DFT results

LuO<sub>8</sub>V<sub>2</sub>Y (space group I-4m2)
functional: DFT (r2SCAN)
mean electron mass: 1.17 m_e

CdHgS<sub>4</sub>Zn<sub>2</sub> (space group P-42m)
functional: rev-vdW-DF2
mean electron mass: 0.09 m_e

GaTaO4 (space group F-43m)
functional: optB86b-vdW
mean electron mass: 0.75 m_e

Sc4InN5 (space group Immm)
functional: DFT (r2SCAN)
mean electron mass: 0.34 m_e

HgI<sub>4</sub>Li<sub>2</sub> (space group P-42m)
functional: DFT (PBEsol)
mean electron mass: 0.24 m_e

CaB2GeO6 (space group R-3)
functional: DFT (PBEsol)
mean electron mass: 1.36 m_e

Ag<sub>2</sub>Ga<sub>2</sub>S<sub>3</sub>Te (space group C2)
functional: OFR2
mean electron mass: 0.13 m_e

Br<sub>6</sub>Li<sub>2</sub>Te (space group P-31m)
functional: r²SCAN+D3(BJ)
remark: doubtful
mean electron mass: 0.73 m_e